DFT results

formula	symmetry	theory	V/N [A^3/atom]
C14 Mn2Zr	#194	SevenNet-0 (machine-learned potential)	14
O6Si2Ti	#21	GGA-PBE	16
BiCuInZr	#129	MACE-MPA-0 (machine-learned potential)	22
N2ThY	#123	r²SCAN	16
B20 RuGe	P213	GGA-PBEsol	14
AlIn3NP3	#38	PET-OMAD-S (machine-learned potential)	21
Cd3CoS4	#38	PET-OMat-S (machine-learned potential)	24
ordered Hf0.5Zr0.5NbO4	#6	WC	11